Calculated properties

An Ag dopant on a Si site in 4H-SiC (4H polytype, hexagonal (h) Si site, neutral, 3 unpaired electrons, averaged over directions) was studied in HSE06 (partly with r2SCAN force constants) + T-matrix and Boltzmann transport (remark: the same calculation in r2SCAN missed its lab check; leaves out scattering by the defect's spin or reorientation; from a small supercell, whose images affect the defect strongly), where its defect density threshold for 10% suppression of κph at room temperature equals 1.4e+18 per cm³ and its defect density threshold for 50% suppression of κph at room temperature equals 4e+19 per cm³.